Simulation summary

Calculations on vanadium on the niobium site in tetragonal TaNb2MoCo8 (space group P-4m2) (1/4 substitution) with MACE-MPA-0 (machine-learned potential) yield a substitution energy E_sub of 0.44 eV.